Computed values

Compound  Space group  System  Method  Remark  Result
Rh$_2$SnY (100)  I4/mmm  11.1 Å thin film  HSE  doubtful  electron work function 3.6 eV
AgCa$_3$Pd$_2$  P4/mmm  Au$_{Ag}$ center, substituted fraction x = 1/4  GGA-PBEsol  -  D(E) averaged from about 0.4 eV below to about 0.4 eV above E$_F$ 0.402 states/eV per atom
Al$_3$MoTi$_2$ (100)  Cmmm  8.1 Å thin film  r2SCAN+SOC  doubtful: it includes the strain energy of another functional's geometry  γ$_{surf}$ 1.8 J/m²
CaCl$_4$CsRb  I4mm  -  HSE  -  theoretical smallest direct gap 6.325 eV
AgPdSc$_2$  Fm$\bar{3}$m  -  r2SCAN+rVV10+SOC  -  D(E) averaged from about 0.2 eV below to about 0.2 eV above E$_F$ 0.687 states/eV per atom; mean Fermi speed 5.350 10⁵ m/s
Bi$_3$GaO$_6$  P2$_1$/c  S$_{O}$ center (site 2 of 3), substituted fraction x = 1/24  r²SCAN  -  theoretical largest spacing between adjacent energy levels near the Fermi level 2.347 eV; theoretical HOMO-LUMO gap 2.347 eV
H$_2$O$_5$SeV  P$\bar{1}$  Sb$_{Se}$ center, substituted fraction x = 1/4  rVV10  -  total spin moment per cell 3 Bohr magnetons; maximum local spin moment 0.724 Bohr magnetons
Ca$_2$Cu$_4$GeSi (10$\bar{1}$0)  P$\bar{3}$m1  10.6 Å thin film  PBEsol+D3  -  electron work function 3.5 eV